Computed values

Calculations on AuIrHf4 [P4/mmm] with MS1 (remark: doubtful: it includes the strain energy of another functional's geometry) yield a heat of formation of -0.6 eV/atom.
Calculations on Sn4Cu4Au3Pd [I4mm] with DFT (PBEsol) (remark: doubtful) yield a density of states within about 0.4 eV of the Fermi energy of 0.330 states/eV per atom.
With DFT (PBEsol), we obtain for a Ni dopant on an Al site (site 2 of 7) in Al4Mo [Cm] (1 in 24) a ΔE_sub of 1.4 eV.
With HSE06 hybrid DFT, we obtain for Cd5SeS2Te2 [Cm] a crystallographic density D_x of 5.347 g/cm³, a mean NN distance of 2.629 Å, a unit-cell parameter a of 22.90 Å, a length of lattice vector b of 4.386 Å, a cell parameter along the c axis of 6.166 Å and a β (conventional cell) of 105.6 °.
With PET-MAD-S 1.6 (machine-learned potential), we obtain for a neutral H interstitial in BaMg4In8 [C2/m] (26-atom cell, from the pure elements) a defect formation enthalpy ΔH_f of 0.4 eV.
With r2SCAN+D3(BJ)-ATM, we obtain for YSeO3F [P2_1/m] a calculated VBM–CBM gap of 4.4 eV.
With DFT-LDA, we obtain for a neutral At monovacancy (site 3 of 4) in CdAt3 [C2] (32-atom cell) a total spin moment per cell of 0.998 Bohr magnetons and a highest spin magnetic moment among all atomic sites of 0.252 Bohr magnetons.
Calculations on a neutral Cl monovacancy in InCdRbCl6 [P312] (27-atom cell) with AM05 yield a total spin moment per cell of 1 Bohr magnetons and a highest spin magnetic moment among all atomic sites of 0.483 Bohr magnetons.
With TM, we obtain for Ta substituting for Nb in NbVInC [P-3m1] (1 in 8) a density of states within about 0.4 eV of the Fermi energy of 0.573 states/eV per atom.
With BEEF-vdW, we obtain for a (10-10) thin film of Zn6Zr2Sc (about 13 Å thick ({11-20} on the underlying hexagonal axes), with Li for the outermost Zn) an electron work function of 4.1 eV.
Calculations on a neutral Pt vacancy (next to 8 Mg and 4 Pt) in Mg6Pt5Au [P2/m] (24-atom cell, from the pure elements) with HSE06 hybrid DFT (remark: doubtful: it includes the strain energy of another functional's geometry) yield a defect formation enthalpy ΔH_f of 2.4 eV.
Calculations on the (100) PdZr2Ge2 surface [P4/mbm] (9.9 Å film) with HSE06 hybrid DFT yield a calculated VBM–CBM gap of 0.0 eV.
With DFT (PBEsol), we obtain for a neutral La self-interstitial in ordered La4Si0.5Ge2.5 [I-4] (28-atom cell) a density of states within about 0.4 eV of the Fermi energy of 0.653 states/eV per atom.
With DFT (PBEsol), we obtain for IrBaCsH6 [F-43m] a calculated VBM–CBM gap of 2.8 eV.
With DFT (PBEsol), we obtain for the (11-20) MoTa2HfC3 surface [R3m] (4.7 Å film) a surface energy per unit area of 3.5 J m-2.
Calculations on a Nb dopant on a Hf site in HfY2CaP4 [P2/m] (1 in 4) with vdW-DF-cx (remark: doubtful: it includes the strain energy of another functional's geometry) yield a ΔE_sub of 1.5 eV.